Computed values

Formula & Space group & Functional & Volume [Å³/atom] \\
\hline
W4O5(PO4)4 & P1 & r²SCAN+U & 13.3 \\
Li$_{17}$MnHfTa$_{17}$O$_{36}$ & Cm, no. 8 & r2SCAN & 9.6 \\